Simulation summary

α-Al2O3 (space group R-3c, rhombohedral), Ca_Al-La_Al pair, charge 0, spin 1/2, about C1 symmetry, nucleus: O with 4 Al at 1.85 to 1.99 Å, 2.58 Å from the atom with the most spin by PBEsol on HSE06 geometries -> isotropic hyperfine parameter a for ¹⁷O -2.08 MHz, ¹⁷O dipolar hyperfine coupling T (A∥ = a_iso + 2T) -5.20 MHz, nuclear quadrupole coupling constant of ¹⁷O 2.15 MHz, net spin within the atom's Voronoi cell 0.030 electrons